DFT results

At the r2SCAN level, orthorhombic ordered Ba$_{0.5}$Ca$_{0.5}$Ga$_{2}$O$_{4}$ (space group Imm2, #44) shows a crystal density of 4.97 g/cm^3, an energy above the lowest-energy combination of other phases of -9 meV per atom and a cohesive energy (E$_{coh}$) of 5.20 eV per atom.